DFT results

Formula, System, Functional, Remark, Result
the gas-phase reaction BMe3 + H2O → BMe2(OH) + CH4, -, ωB97M(2)//PBE0-D3(BJ), not checked against measurements; the barrier from the reactants' complex may be much higher, "activation enthalpy at 298 K (one step, from separated reactants) 90.2 kJ/mol"
H2 molecule at an interstitial site in amorphous InGaZnO with an In:Ga:Zn ratio of 2:1:1, mean over sites beside voids, HISS, a learned potential made the glass; not checked against measurements, "lowest single-hop barrier (charge 0, from H2 to one H on metal and a hydroxyl) 0.66 eV; lowest single-hop barrier (charge 0, H2 moves to another place) 1.01 eV"
an isolated pair of neutral Na and Xe atoms, "lowest electronic state found, classical scattering by the repulsive part of the potential, by centre-of-mass energy", scalar-relativistic ωB97M-V, not checked against measurements; the basis may hold a barely bound electron too tightly, momentum-transfer cross section (at 3000 eV) 0.526 Å²
"loss of one H atom from adsorbed CH2C(CH2)CH2O to the Ru(10-15) surface, leaving CH2C(CH)CH2O* and H*", -, rev-vdW-DF2, not checked against measurements, reaction energy (each species adsorbed separately) -0.07 eV